WGeSiO6 (space group P2), -1% biaxial strain in the (001) plane | PBE | longest Si bond length in the first coordination shell: 1.640 Å | εzz (z normal to the (001) plane): 0.756 %
Si2CGe (space group Pm), +1.6% uniaxial strain along [001] | PBEsol | longest Si bond length in the first coordination shell: 2.389 Å
Co2GeSi (space group P21), +1% uniaxial strain along [010] | PBE | longest Si bond length in the first coordination shell: 2.849 Å | strain averaged over the two transverse directions: -0.301 %
ordered Sn0.5Si2Ge1.5C (space group Cm), +2% equibiaxial strain in (001) | r²SCAN | longest Si bond length in the first coordination shell: 2.114 Å | εzz (z normal to the (001) plane): -1.111 %
IrTaSi2 (space group Pmn2_1), +1.5% equibiaxial strain in (001) | PBE | longest Si bond length in the first coordination shell: 2.767 Å | εzz (z normal to the (001) plane): -1.352 %
SiC (space group Pmm2), +4.5% equibiaxial strain in (100) | PBEsol | longest Si bond length in the first coordination shell: 2.530 Å | εzz (z normal to the (100) plane): -2.674 %
ZnSiO3 (space group Cm), -1% [001] uniaxial strain | PBEsol | longest Si bond length in the first coordination shell: 1.862 Å | strain averaged over the two transverse directions: 0.548 %
TaTiSi4 (space group F222), +2% equibiaxial strain in (010) | r²SCAN | longest Si bond length in the first coordination shell: 3.281 Å | εzz (z normal to the (010) plane): -0.547 %
CoPd3Si4 (space group Pm), +2.4% biaxial strain in the (001) plane | PBEsol | longest Si bond length in the first coordination shell: 2.950 Å | εzz (z normal to the (001) plane): -2.337 %
ordered NiGe0.5Si0.5 (space group P2_1), +2% equibiaxial strain in (001) | PBEsol | longest Si bond length in the first coordination shell: 2.901 Å | εzz (z normal to the (001) plane): -2.706 %
ordered SnGe1.5Si0.5N4 (space group C2/m), +0.8% [100] uniaxial strain | PBEsol | longest Si bond length in the first coordination shell: 1.980 Å | strain averaged over the two transverse directions: -0.166 %
Ti3TaSi4 (space group Pmmm), -2% [001] uniaxial strain | PBEsol | longest Si bond length in the first coordination shell: 2.886 Å | strain averaged over the two transverse directions: 0.917 %
TiGeSi (space group Fdd2), +0.5% uniaxial strain along [010] | PBEsol | longest Si bond length in the first coordination shell: 2.812 Å | strain averaged over the two transverse directions: -0.080 %
GeSi2N4 (space group Pm), under 20 GPa pressure | PBE | longest Si bond length in the first coordination shell: 1.736 Å | volumetric strain: -7.956 %
open-framework Si (Si24) (space group Cmcm) | PBE | longest Si bond length in the first coordination shell: 2.388 Å
NiTi3Si4 (space group Pm), -4.5% equibiaxial strain in (100) | PBEsol | longest Si bond length in the first coordination shell: 3.031 Å | εzz (z normal to the (100) plane): 3.520 %